Simulation summary

When HfTi3Zr4O4 (P3m1) is calculated with MACE-MPA-0 (machine-learned potential), the Hill shear modulus is 76.50 GPa, the Hill-averaged Young's modulus is 201.7 GPa, the elastic stiffness constant C11 is 289.0 GPa, the elastic stiffness constant C12 is 121.5 GPa, the elastic stiffness constant C13 is 138.4 GPa and the elastic stiffness constant C33 is 292.9 GPa.
When O substituting for N (next to 4 Ga) in Ga4AlN5 (Imm2) (1 in 25) is calculated with TM (remark: doubtful: it includes the strain energy of another functional's geometry), the substitution energy E_sub is -0.84 eV.
When the Hf₂VC₃(110) surface (I4/mmm, no. 139) (4.5 Å thick layer) is calculated with HSE12s+SOC, the calculated band gap is 0.00 eV.
When the monoclinic GeO₂(001) surface (9.6 Å thick layer) is calculated with LDA (remark: doubtful: it includes the strain energy of another functional's geometry), the surface energy is 1.65 J m⁻².
When neutral interstitial Ba in Ba₂CaAu₃Sn₄ (P-4m2, no. 115) (30-atom supercell, referenced to the pure elements) is calculated with HSE06 (remark: doubtful: it includes the strain energy of another functional's geometry), the formation energy E_f is 0.87 eV.
We ran r²SCAN on a Bi-for-Sb substitution in Mg₂RhNiSb₂ (C2/c, no. 15) (site fraction 1/8) and found that its substitution energy E_sub is 0.67 eV.
We ran HISS on the (100) surface of Ni5Ge (C2/m) (11.0 Å film) (remark: doubtful: the run may have ended in a false, metastable or unconverged electronic or spin state) and found that its N(E) within ~0.2 eV of EF is 0.226 states/eV per atom, its spin polarization near the Fermi level is -1.43 % and its largest on-site spin moment is 0.946 μ_B.
When Co substituting for Fe (next to 6 Fe, 4 Ti and 4 Zr) in ZrTi2Fe3 (P4/mmm) (1 in 12) is calculated with r²SCAN, the N(E) within ~0.4 eV of EF is 0.730 states/eV per atom, the spin polarization near the Fermi level is -14.40 % and the largest on-site spin moment is 1.684 μ_B.